Compound, Case, Functional, Remark, Result
SiH₃Cl* → SiH₂Cl* + H* over Si-terminated TaSi₂(10-12) in the presence of 3.9 N(CH₃)₂ per nm², supercell area of 1.53 nm², harmonic transition-state theory on rev-vdW-DF2, "this method missed its lab check on clean surfaces' barriers; the surface itself rearranges; the layer rearranges into a higher form than its reference, and a lower one may exist; the saddle has no imaginary mode on a rigid slab", log10 of the reverse reaction rate per site in s⁻¹ at unit coverages and 300 °C 7.4
reaction Ni(iPr-amd)2* → Ni(CH3CH(CH3)NC(CH2)NCH(CH3)CH3)(iPr-amd)* + H* on Ni/Si-terminated NiSi(111) precovered with 7.8 Ni per nm², "1.54 nm² cell, iPr-amd: N,N'-diisopropylacetamidinate", optB88-vdW//rev-vdW-DF2, "the same calculation in rev-vdW-DF2 missed its lab check on clean surfaces' barriers; the surface itself rearranges; close to its periodic image, so may depend on the cell's size; the clean surface was searched harder than the layer; it binds differently on the clean surface", "transition-state energy relative to that on the clean surface, both referenced to the gas phase -1.17 eV"
tetragonal HfO₂ in P42/nmc with Y at 12.5% and Ti at 6.25% of the cation sites and O vacancies at 3.12% of the O sites for charge neutrality, "unstressed, disorder represented by a single Hf₂₆Y₄Ti₂O₆₂ quasirandom cell", HSE06 on r²SCAN+rVV10 geometries, "the same calculation in r2SCAN+rVV10 missed its lab check; the polar phase is strongly distorted; the tetragonal cell is distorted, and is tetragonal only on average", relative energy (polar Pca2_1 phase = 0) -17.9 meV per formula unit
reaction SiH₂I₂* → SiH₂I* + I* on Ni-terminated δ-Ni₂Si(100) (axes b < a < c) precovered with 5.7 CO per nm², supercell area of 1.05 nm², optB88-vdW//rev-vdW-DF2, "the same calculation in rev-vdW-DF2 missed its lab check on clean surfaces' barriers; the layer rearranges into a higher form than its reference, and a lower one may exist; it may split as it lands", reaction barrier measured from the adsorbed reactant 0.48 eV
reaction Rh(Me-amd)(CO)2* → Rh(Me-amd)(CO)* + CO* on Rh(111) precovered with 5.1 C2H5 per nm², "1.57 nm² cell, Me-amd: N,N'-dimethylacetamidinate", optB88-vdW//rev-vdW-DF2, the same calculation in rev-vdW-DF2 missed its lab check on clean surfaces' barriers; a ligand is bound by another atom than usual, reaction barrier measured from the adsorbed reactant 0.10 eV
gaseous CHBrI2, name: bromodiiodomethane, G0W0@ωB97X-D3(BJ)//ωB97X-D3(BJ), not checked against measurements, "vertical ionization energy from occupied level 9 (counted from the HOMO, degenerate levels as one) 21.8 eV; vertical ionization energy from occupied level 10 (counted from the HOMO, degenerate levels as one) 23.3 eV; vertical ionization energy from occupied level 11 (counted from the HOMO, degenerate levels as one) 26.2 eV"
reaction Ti(CH3CH(CH2)O)* → Ti* + CH3CH(CH2)O* on Si/Ti-terminated C54-TiSi2(131) (axes a < b < c), -, optB88-vdW//rev-vdW-DF2, the same calculation in rev-vdW-DF2 missed its lab check, reaction barrier measured from the adsorbed reactant 0.89 eV
hydroxylated cubic bixbyite In₂O₃(111) (3.4 bridging OH/nm²), "surface In atom (bonded to 5 O; 1.5 Å below the adsorbate-free surface's top heavy atom) beside the adsorbed product of the step O-InMe2* + H2O2 → O-InMe(OMe)* + H2O (earlier: InMe3 binds at O-H and loses Me as CH4), surface concentration Γ = 0.56 nm⁻²", PBEsol ΔSCF on r²SCAN+rVV10 geometries, "its lab check passed, but had no case like this; the product may have lower forms", ΔBE(In 3d5/2) vs. the substrate peak 0.49 eV